Compound & Case & Theory & Remark & Result \\
\hline
amorphous In-Ga-Zn oxide (In:Ga:Zn = 1:2:1) & O atom (bonded to 2 In and 1 Ga; 3.19 Å from the defect) at an O vacancy (charge 0; the missing O was bonded to 1 In and 2 Ga; nearest metals In at 1.6 Å, Ga at 1.7 Å, Ga at 2.1 Å, Ga at 3.5 Å and Ga at 3.7 Å) & DFT-r2SCAN & such values missed their lab check; a learned potential made the glass & electric quadrupole coupling constant C_Q of the O-17 nucleus 3.90 MHz; EFG asymmetry parameter η 0.04 \\
amorphous Ga-Zn oxide (Ga:Zn = 1:2) & O atom (bonded to 3 Ga at 1.84 to 1.90 Å), defect-free, quenched sample 2 & LAK on r2SCAN geometries & such values missed their lab check; a learned potential made the glass & electric quadrupole coupling constant C_Q of the O-17 nucleus 4.40 MHz \\
a-GaZnO (Ga:Zn = 1:5) & O atom (bonded to 1 Ga and 3 Zn at 1.85 to 2.07 Å), sample 2, generated by quenching, no defect introduced & HSE06 on r2SCAN geometries & such values missed their lab check; a learned potential made the glass & electric quadrupole coupling constant C_Q of the O-17 nucleus -3.49 MHz \\
a-InGaO (In:Ga = 2:1) & O atom (bonded to 2 In and 1 Ga at 1.85 to 2.10 Å), sample 1, generated by quenching, no defect introduced & HSE06 on r2SCAN geometries & such values missed their lab check; a learned potential made the glass & electric quadrupole coupling constant C_Q of the O-17 nucleus 5.68 MHz \\
amorphous InGaZnO_x (In/Ga/Zn molar ratio 3/1/2) & O atom (bonded to 3 In and 1 Zn; 2.55 Å from the defect) at interstitial H (charge -1; as a hydroxyl; nearest metals Zn at 2.4 Å, Zn at 2.4 Å, Zn at 2.5 Å, In at 2.8 Å and In at 2.9 Å) & DFT-r2SCAN & such values missed their lab check; a learned potential made the glass; metals trap two of the electrons, and in HSE06 such forms are almost never as stable as charge +1; the sign means little, as η is near 1 & electric quadrupole coupling constant C_Q of the O-17 nucleus 1.32 MHz; EFG asymmetry parameter η 0.96 \\
a-InGaO (In:Ga = 1:2) & O atom (bonded to 2 In and 1 Ga; 3.97 Å from the defect) at interstitial H (charge -1; as H on metal; nearest metals In at 1.8 Å, Ga at 2.1 Å, Ga at 3.1 Å, Ga at 3.4 Å and Ga at 3.7 Å) & LAK on r2SCAN geometries & such values missed their lab check; a learned potential made the glass; usually not the lowest form at this charge & electric quadrupole coupling constant C_Q of the O-17 nucleus 3.88 MHz \\
amorphous InGaZnO4 of low density (5.24 g/cm³) & O atom (bonded to 2 In and 1 Ga; 2.86 Å from the defect) at interstitial H (charge -1; as a hydroxyl; nearest metals In at 2.6 Å, In at 2.6 Å, Ga at 2.7 Å, Ga at 2.8 Å and In at 2.8 Å) & LAK on r2SCAN geometries & such values missed their lab check; a learned potential made the glass; metals trap two of the electrons, and in HSE06 such forms are almost never as stable as charge +1 & electric quadrupole coupling constant C_Q of the O-17 nucleus 3.73 MHz \\
amorphous InGaZnO_x (In/Ga/Zn molar ratio 2/2/1) & O atom (bonded to 3 In and 1 Zn; 2.92 Å from the defect) at interstitial H (charge -1; as H on metal; nearest metals Ga at 1.8 Å, In at 1.9 Å, Ga at 2.8 Å, In at 3.1 Å and In at 3.3 Å) & DFT-r2SCAN & such values missed their lab check; a learned potential made the glass; usually not the lowest form at this charge; the sign means little, as η is near 1 & electric quadrupole coupling constant C_Q of the O-17 nucleus -2.73 MHz; EFG asymmetry parameter η 0.94 \\
amorphous InGaZnO_x (In/Ga/Zn molar ratio 10/1/1) & O atom (bonded to 3 In and 1 Ga; 3.24 Å from the defect) at interstitial H (charge -1; as H on metal; nearest metals In at 1.8 Å, In at 2.1 Å, In at 2.9 Å, In at 2.9 Å and In at 3.2 Å) & HSE06 on r2SCAN geometries & such values missed their lab check; a learned potential made the glass; usually not the lowest form at this charge & electric quadrupole coupling constant C_Q of the O-17 nucleus 2.11 MHz \\
amorphous InGaZnO_x (In/Ga/Zn molar ratio 2/1/1) & O atom (bonded to 1 In, 1 Ga and 1 Zn; 2.74 Å from the defect) at an O vacancy holding one H (charge +1; as H on metal; the missing O was bonded to 2 In and 1 Ga; nearest metals In at 2.1 Å, In at 2.1 Å, Ga at 2.8 Å, Zn at 3.7 Å and Ga at 3.9 Å) & LAK on r2SCAN geometries & such values missed their lab check; a learned potential made the glass; includes a lasting rearrangement of the glass & electric quadrupole coupling constant C_Q of the O-17 nucleus 4.86 MHz \\
amorphous InGaZnO_x (In/Ga/Zn molar ratio 1/3/2) & O atom (bonded to 1 In, 1 Ga and 1 Zn; 3.36 Å from the defect) at an O vacancy (charge +2; the missing O was bonded to 2 In and 1 Ga; nearest metals Ga at 2.0 Å, Ga at 2.4 Å, In at 2.4 Å, In at 3.0 Å and Ga at 3.0 Å) & HSE06 on r2SCAN geometries & such values missed their lab check; a learned potential made the glass; includes a lasting rearrangement of the glass & electric quadrupole coupling constant C_Q of the O-17 nucleus 5.89 MHz \\
a-InGaO (In:Ga = 3:1) & O atom (bonded to 3 In; 3.30 Å from the defect) at interstitial H (charge +1; as a hydroxyl; nearest metals Ga at 2.3 Å, In at 2.6 Å, In at 2.8 Å, In at 3.0 Å and In at 3.0 Å) & HSE06 on r2SCAN geometries & such values missed their lab check; a learned potential made the glass & electric quadrupole coupling constant C_Q of the O-17 nucleus 4.70 MHz \\
amorphous In-Ga-Zn oxide (In:Ga:Zn = 2:1:2) & O atom (bonded to 1 In and 3 Ga; 2.86 Å from the defect) at an O vacancy holding one H (charge +1; as H on metal; the missing O was bonded to 1 In, 1 Ga and 1 Zn; nearest metals Ga at 1.8 Å, Zn at 1.9 Å, In at 2.2 Å, In at 3.5 Å and Ga at 3.5 Å) & HSE06 on r2SCAN geometries & such values missed their lab check; a learned potential made the glass & electric quadrupole coupling constant C_Q of the O-17 nucleus -1.59 MHz \\
amorphous In-Ga-Zn oxide (In:Ga:Zn = 5:1:6) & O atom (bonded to 1 In and 3 Zn; to 1 In and 2 Zn without the defect; 3.92 Å from the defect) at interstitial H (charge -1; as a hydroxyl; nearest metals In at 2.5 Å, In at 2.6 Å, Zn at 2.6 Å, Zn at 2.7 Å and In at 2.9 Å) & DFT-r2SCAN & such values missed their lab check; a learned potential made the glass; it may ionize in a larger cell; metals trap two of the electrons, and in HSE06 such forms are almost never as stable as charge +1; includes a lasting rearrangement of the glass & electric quadrupole coupling constant C_Q of the O-17 nucleus -2.85 MHz; EFG asymmetry parameter η 0.60 \\
a-InGaO (In:Ga = 1:5) & O atom (bonded to 3 Ga at 1.82 to 2.01 Å), sample 2, generated by quenching, no defect introduced & DFT-r2SCAN & such values missed their lab check; a learned potential made the glass; the sign means little, as η is near 1 & electric quadrupole coupling constant C_Q of the O-17 nucleus 4.38 MHz; EFG asymmetry parameter η 0.98 \\
amorphous InGaZnO_x (In/Ga/Zn molar ratio 4/2/3) & O atom (bonded to 1 In and 2 Ga; to 2 In and 1 Ga without the defect; 3.79 Å from the defect) at an O vacancy holding one H (charge +1; as H on metal; the missing O was bonded to 1 In, 1 Ga and 2 Zn; nearest metals Zn at 1.9 Å, Zn at 2.0 Å, Ga at 2.9 Å, Ga at 3.0 Å and In at 3.7 Å) & HSE06 on r2SCAN geometries & such values missed their lab check; a learned potential made the glass; includes a lasting rearrangement of the glass & electric quadrupole coupling constant C_Q of the O-17 nucleus 4.38 MHz \\
amorphous InGaZnO_x (In/Ga/Zn molar ratio 3/1/1) & O atom (bonded to 3 In; 3.16 Å from the defect) at an O vacancy holding one H (charge +1; as H on metal; the missing O was bonded to 2 In and 1 Ga; nearest metals Ga at 1.6 Å, In at 2.2 Å, In at 2.6 Å, In at 3.2 Å and In at 3.6 Å) & LAK on r2SCAN geometries & such values missed their lab check; a learned potential made the glass & electric quadrupole coupling constant C_Q of the O-17 nucleus 3.77 MHz \\
amorphous InGaZnO_x (In/Ga/Zn molar ratio 5/1/3) & O atom (bonded to 3 In and 1 Zn; 3.24 Å from the defect) at an O vacancy holding one H (charge +1; as H on metal; the missing O was bonded to 3 In and 1 Zn; nearest metals Zn at 1.8 Å, In at 2.2 Å, In at 2.3 Å, In at 2.5 Å and In at 3.6 Å) & LAK on r2SCAN geometries & such values missed their lab check; a learned potential made the glass & electric quadrupole coupling constant C_Q of the O-17 nucleus -2.39 MHz \\
amorphous In-Ga-Zn oxide (In:Ga:Zn = 4:1:1) & O atom (bonded to 3 In and 1 Zn; 3.42 Å from the defect) at an O vacancy holding one H (charge -1; as H on metal; the missing O was bonded to 3 In and 1 Zn; nearest metals Ga at 1.7 Å, In at 1.7 Å, In at 2.5 Å, In at 2.9 Å and Zn at 3.2 Å) & LAK on r2SCAN geometries & such values missed their lab check; a learned potential made the glass; metals trap two of the electrons, and in HSE06 such forms are almost never as stable as charge +1 & electric quadrupole coupling constant C_Q of the O-17 nucleus 2.03 MHz \\
a-InZnO (In:Zn = 2:1) & O atom (bonded to 2 In and 2 Zn; to 3 In and 1 Zn without the defect; 3.01 Å from the defect) at an O vacancy holding one H (charge -1; as H on metal; the missing O was bonded to 3 In and 1 Zn; nearest metals In at 1.8 Å, In at 2.0 Å, Zn at 2.1 Å, In at 3.2 Å and In at 3.4 Å) & LAK on r2SCAN geometries & such values missed their lab check; a learned potential made the glass; it may ionize in a larger cell; metals trap two of the electrons, and in HSE06 such forms are almost never as stable as charge +1; includes a lasting rearrangement of the glass & electric quadrupole coupling constant C_Q of the O-17 nucleus 3.32 MHz \\
amorphous InGaZnO_x (In/Ga/Zn molar ratio 1/1/2) & O atom (bonded to 1 In and 3 Zn; 3.07 Å from the defect) at interstitial H (charge -1; as a hydroxyl; nearest metals Zn at 2.3 Å, Zn at 2.4 Å, In at 2.5 Å, Ga at 2.6 Å and Ga at 2.8 Å) & HSE06 on r2SCAN geometries & such values missed their lab check; a learned potential made the glass; it may ionize in a larger cell; metals trap two of the electrons, and in HSE06 such forms are almost never as stable as charge +1 & electric quadrupole coupling constant C_Q of the O-17 nucleus 1.97 MHz \\
a-InZnO (In:Zn = 1:5) & O atom (bonded to 2 In and 2 Zn; 3.06 Å from the defect) at an O vacancy holding two H (charge +2; as one H on metal and a hydroxyl; the missing O was bonded to 3 In; nearest metals In at 2.1 Å, In at 2.2 Å, In at 2.9 Å, Zn at 3.5 Å and In at 3.6 Å) & HSE06 on r2SCAN geometries & such values missed their lab check; a learned potential made the glass & electric quadrupole coupling constant C_Q of the O-17 nucleus -3.89 MHz \\
amorphous In-Zn oxide (In:Zn = 1:3) & O atom (bonded to 2 In and 2 Zn; 3.51 Å from the defect) at interstitial H (charge -1; as a hydroxyl; nearest metals Zn at 2.3 Å, Zn at 2.4 Å, Zn at 2.5 Å, Zn at 2.7 Å and Zn at 2.9 Å) & LAK on r2SCAN geometries & such values missed their lab check; a learned potential made the glass; it may ionize in a larger cell; metals trap two of the electrons, and in HSE06 such forms are almost never as stable as charge +1; includes a lasting rearrangement of the glass & electric quadrupole coupling constant C_Q of the O-17 nucleus 1.70 MHz \\
a-InZnO (In:Zn = 1:1) & O atom (bonded to 4 In; 3.83 Å from the defect) at an O vacancy (charge 0; the missing O was bonded to 3 In and 1 Zn; nearest metals Zn at 1.9 Å, In at 2.1 Å, In at 2.2 Å, In at 2.7 Å and Zn at 3.3 Å) & DFT-r2SCAN & such values missed their lab check; a learned potential made the glass; the structure isn't a minimum in HSE06; it may ionize in a larger cell & electric quadrupole coupling constant C_Q of the O-17 nucleus -1.85 MHz; EFG asymmetry parameter η 0.53 \\